Simulation summary

## InScTe3 (Fddd)
r²SCAN results
mass density: 5.57 g/cm3
E_hull (compound itself excluded from the hull): 84 meV per atom
E_coh: 3.51 eV atom⁻¹

## AlCaF9Zr (P1)
HSE06 results
calculated smallest direct gap: 8.51 eV
mass density: 2.85 g/cm3
E_hull (compound itself excluded from the hull): 66 meV per atom